Calculated properties

We ran DFT-PBEsol on the (100) facet of barium copper oxide Ba2Cu3O5 in Cmmm, no. 65 (film 5.9 angstroms in thickness) and found that its surface energy is 0.70 J/m².
When the (101) facet of intermetallic RhPd4Zn5 in P4/mmm, no. 123 (film 5.9 angstroms in thickness) is calculated with PET-OMAD-S (machine-learned potential), the surface energy is 1.85 J/m².
We ran DFT-HSE06 on the (010) facet of Ba2 C1 I2 N2 in C2/m, no. 12 (film 11.9 angstroms in thickness) (remark: doubtful: the cells may differ in a second way, such as a distortion that only some of them made, so their differences needn't come from the stated change) and found that its surface energy is 0.23 J/m².
We ran DFT-PBEsol on the (10-10) facet of C14 Laves phase ScTc2 in P63/mmc, no. 194 (film 4.5 angstroms in thickness) and found that its surface energy is 2.49 J/m².
We ran HISS on the (11-20) facet of potassium indium oxide KInO2 in P63/mmc, no. 194 (film 6.6 angstroms in thickness) (remark: doubtful: it includes the strain energy of another functional's geometry) and found that its surface energy is 0.87 J/m².
We ran r²SCAN+rVV10 on the (010) facet of Cd1 Cl2 O1 Pb1 in P21/c, no. 14 (film 6.0 angstroms in thickness) and found that its surface energy is 0.33 J/m².
When the (110) facet of intermetallic DyHg in Pm-3m, no. 221 (film 5.2 angstroms in thickness) is calculated with DFT-PBEsol, the surface energy is 0.81 J/m².
We ran DFT-HSE06 on the (11-20) facet of Br6 Ge1 Rb1 Sb1 in P312, no. 149 (film 7.2 angstroms in thickness) (remark: doubtful: it includes the strain energy of another functional's geometry) and found that its surface energy is 0.05 J/m².
When the (10-10) facet of scandium osmium germanide ScOsGe in P-62m, no. 189 (film 12.0 angstroms in thickness) is calculated with DFT-PBEsol, the surface energy is 2.32 J/m².
We ran DFT-r2SCAN on the (100) facet of orthorhombic FeS2 (film 11.0 angstroms in thickness) and found that its surface energy is 2.05 J/m².
We ran HSE03 on the (10-10) facet of intermetallic NiSn3 in P63/m, no. 176 (film 12.2 angstroms in thickness) (remark: doubtful: it includes the strain energy of another functional's geometry) and found that its surface energy is 0.40 J/m².
When the (100) facet of yttrium gold selenide Y5AuSe4 in I4/m, no. 87 (film 4.5 angstroms in thickness) is calculated with SevenNet-l3i5 (machine-learned potential), the surface energy is 0.69 J/m².